We ran r2SCANh on tetragonal Zn3MoN4 (I-42m) and found that its theoretical minimum direct band gap is 2.83 eV, its density ρ is 6.01 g/cm³ and its energy relative to the most stable decomposition products is 14 meV/atom.
When triclinic MoS2Cl3 (P-1) is calculated with r2SCAN+U+rVV10, the theoretical minimum direct band gap is 1.90 eV.